Computed values

Formula & Symmetry & System & Theory & Remark & Result & experiment \\
\hline
La$_2$Sr$_2$O$_2$S$_3$ & No. 12 & - & vdW-DF & - & formation enthalpy -2.85 eV per atom & - \\
Hf2PtS5Se & P3m1 & +2% uniaxial strain along [1-100], other dimensions held & rVV10 & - & strain energy 3.958 meV per atom; σ$_{uniaxial}$ (tensile > 0) 2.829 GPa & - \\
PtNO2F6 & Cmmm & - & PBEsol+SOC & doubtful: the gap is so narrow that the bands may be crossed or inverted & calculated energy band gap 0.14 eV & - \\
Mn$_2$ScSi$_2$ & No. 139 & - & PET-OMat-S (machine-learned potential) & - & formation enthalpy -0.62 eV per atom & - \\
scheelite-type ZnSrF$_4$ & - & - & PBEsol & - & unit cell dimension a 5.431 Å; cell length c 11.62 Å; ρ$_{calc}$ 4.436 g/cc; mean nearest-neighbour distance 2.012 Å & a = 5.44, c = 11.645 Å (scheelite) \\
CdAgCsO$_2$ & No. 12 & - & r2SCAN+rVV10 & - & calculated minimum direct energy gap 1.552 eV & - \\
Al$_4$GaPSb$_4$ & No. 160 & +2% biaxial strain in the (0001) plane & HSEsol & - & calculated energy band gap 0.66 eV & - \\
rhombohedral graphite (C) & R-3m & -1.6% biaxial strain in the (0001) plane & LDA & - & strain energy 18.91 meV per atom; average in-plane stress (tensile positive) -22.65 GPa & - \\